* monoclinic HfO2(-111) fluorinated to 18.3 F atoms/nm², C atom (bonded to 3 H and C; one of 4 alike) of intact adsorbed SiH3(NiPr2), areal coverage of 0.76 per square nanometer: r2SCAN+rVV10 (remark: the surface is metastable, as it has a lower form; a bond of the surface opens) shortest C–H bond 1.09 angstrom, longest C–H bond length 1.10 angstrom, d(C–C) 1.53 angstrom, height relative to the topmost heavy atom of the surface before adsorption 2.1 angstrom
* clean (10-10)-oriented AlN surface, C atom (in C2H6N; bonded to 3 H and N; C-N 1.46 Å) of reacted Sn(NMe2)4 (split into C4H12N2Sn (on Al and N), C2H6N (on Al and N) and C2H6N (on Al)), areal coverage of 0.59 per square nanometer: r2SCAN+rVV10 (remark: other products may be lower) shortest C–H bond 1.09 angstrom, longest C–H bond length 1.10 angstrom, height relative to the topmost heavy atom of the surface before adsorption 2.6 angstrom
* bare Pt(111), C atom (bonded to 3 H and N; one of 8 alike) of intact adsorbed Hf(NMe2)4, coverage 0.94 per nm²: r2SCAN+rVV10 shortest C–H bond 1.09 angstrom, longest C–H bond length 1.10 angstrom, C-N bond distance 1.47 angstrom, height relative to the topmost heavy atom of the surface before adsorption 2.8 angstrom
* hydroxylated wz-ZnO(0001) (5.6 μ-OH nm⁻²), C atom (bonded to 3 H and N; one of 2 alike) of intact adsorbed SiMe3(NMe2), areal coverage of 0.92 per square nanometer: r2SCAN+rVV10 (remark: the slab has an unscreened polarization field; a bond of the surface opens) shortest C–H bond 1.09 angstrom, longest C–H bond length 1.10 angstrom, C-N bond distance 1.49 angstrom, height relative to the topmost heavy atom of the surface before adsorption 1.5 angstrom
* clean Co(0001), C atom (bonded to 3 H and Ga; one of 2 alike) of intact adsorbed GaMe3, areal coverage of 1.19 per square nanometer: r2SCAN+rVV10 (remark: at best metastable, as a reacted form is lower) shortest C–H bond 1.09 angstrom, longest C–H bond length 1.10 angstrom, C-Ga bond distance 2.00 angstrom, height relative to the topmost heavy atom of the surface before adsorption 3.0 angstrom
* non-crystalline InGaZnO4 carrying 6.9 OH per nm² of surface, C atom (bonded to 2 H, N and C; C-N 1.50 Å, C-C 1.52 Å; one of 2 alike) of intact adsorbed SiH2(NEt2)2, areal coverage of 0.43 per square nanometer: r2SCAN+rVV10 (remark: one small patch, and a learned potential made the glass; the surface is metastable, as it has a lower form; at best metastable, as a reacted form is lower; a bond of the surface opens) shortest C–H bond 1.09 angstrom, longest C–H bond length 1.10 angstrom, height relative to the topmost heavy atom of the surface before adsorption 1.4 angstrom
* clean Cu(111), C atom (in C2H5; bonded to 3 H and C; one of 2 alike) of the adsorbed product of the step ZnEt* → Zn* + Et* (earlier: ZnEt2 dissociates at its bond to Et), areal coverage of 1.14 per square nanometer: r2SCAN+rVV10 (remark: the product may have lower forms) shortest C–H bond 1.09 angstrom, longest C–H bond length 1.10 angstrom, d(C–C) 1.53 angstrom, height relative to the topmost heavy atom of the surface before adsorption 2.7 angstrom
* α-cristobalite SiO2(101) with 4.9 single silanols per nm², C atom (in C4H11O2Si; bonded to 2 H, O and C; one of 2 alike) of the adsorbed product of the step O-Si(OEt)3* → O-SiH(OEt)2* + MeCH=O (earlier: Si(OEt)4 binds at O-H and loses OEt as EtOH), coverage 0.61 per nm²: r2SCAN+rVV10 (remark: the product may have lower forms) shortest C–H bond 1.09 angstrom, longest C–H bond length 1.10 angstrom, C-O bond distance 1.45 angstrom, d(C–C) 1.51 angstrom, height relative to the topmost heavy atom of the surface before adsorption 1.7 angstrom
* H-covered Ru(0001) (θ = 1 ML, fcc sites), C atom (bonded to 2 H and C, and to 2 Ru of the surface) of intact adsorbed C2H2, areal coverage of 0.99 per square nanometer: r2SCAN+rVV10 (remark: at best metastable, as a reacted form is lower; a bond of the surface opens) shortest C–H bond 1.09 angstrom, longest C–H bond length 1.11 angstrom, d(C–C) 1.39 angstrom, distance from C to the nearest surface Ru atom 2.27 angstrom, C-Ru bond length to surface (max) 2.57 angstrom, height relative to the topmost heavy atom of the surface before adsorption 2.1 angstrom
* bare Ir(111), C atom (in C6H18N3Ti; bonded to 3 H and N; one of 6 alike) of the adsorbed product of the step Ti(NMe2)4 → Ti(NMe2)3* + NMe2*, coverage 0.98 per nm²: r2SCAN+rVV10 (remark: the product may have lower forms) shortest C–H bond 1.09 angstrom, longest C–H bond length 1.10 angstrom, C-N bond distance 1.46 angstrom, height relative to the topmost heavy atom of the surface before adsorption 2.9 angstrom